Simulation summary

[r2SCAN, with faces that a learned potential relaxed and DFT didn't] CaNiO3 (Pnma, no. 62): energy of formation of a 5 nm nanocrystal based on surface slabs optimised with an ML potential instead of DFT = -1.816 eV/atom
[DFT-r2SCAN] Y2Sn3N6 (C2/m, no. 12): E_f = -0.53 eV/atom
[vdW-DF-cx] germanium arsenide (GeAs) (P-6m2, no. 187): E_f = 0.00 eV/atom
[DFT-r2SCAN] Hf11N15 (C2/m, no. 12): E_f = -1.75 eV/atom
[r2SCAN+rVV10] Ba3SbBO3 (P6_3/mmc, no. 194): G = 29 GPa, elastic modulus (E) = 73 GPa
[DFT-r2SCAN] Hf3Zr3O10Se2 (Pc): E_f = -3.37 eV/atom
[DFT-r2SCAN] Y6N5 (C2/m, no. 12): cell volume per atom = 16.2 Å3/atom
[DFT-r2SCAN] cesium chromate (Cs2CrO4) (Pnma, no. 62): bulk modulus B_0 = 25 GPa
[DFT-r2SCAN] barium pyroborate (Ba2B2O5) (P2_1/c, no. 14): G = 19 GPa, elastic modulus (E) = 52 GPa
[DFT-r2SCAN] La17ScZn17GeSi18 (Pmm2): cell volume per atom = 22.3 Å3/atom
[r2SCAN+rVV10] Mg4Se3Br2 (Fdd2, no. 43): net magnetization = 0.00 Bohr magnetons per atom
[DFT-HSE06] BaAlGeN3 (P21): computed band-gap energy = 4.17 eV